First-principles data

formula  symmetry  case  method  bulk modulus [GPa]  lab value
Co3Ni4Pt  P2/m  -  EAM (force field)  188  -
Sc5Co4Pb  P4/mmm  -  PET-OMat-S (machine-learned potential)  89  -
LaPd4Ga  Cmmm  -  DFT-r2SCAN  134  -
Sn3Ga  Pm-3m  on the lattice of Cu3Ga  DFT-r2SCAN  808  -
In2Al5P7  R3m  -  PET-OMAD-S (machine-learned potential)  77  -
MgSiO3 post-perovskite  Cmcm  -  DFT-r2SCAN  227  bulk modulus = 205.4 GPa (post-perovskite, zero-pressure value from equation-of-state fit to high-pressure data, laser-heated diamond anvil cell)
HfZr3Sn2As2  P3m1  -  SevenNet-0 (machine-learned potential)  104  -
Ba2Bi2Se7  Imma  -  MACE-MPA-0 (machine-learned potential)  40  -
CaCe3Se4  Cmmm  -  SevenNet-0 (machine-learned potential)  61  -
RbIn3I4  Cmmm  -  DFT-PBEsol  16  -
PdZnIn4  P4/mmm  -  DFT (LDA)  78  -
Zn6STe5  P3m1  -  Stillinger-Weber (force field)  66  -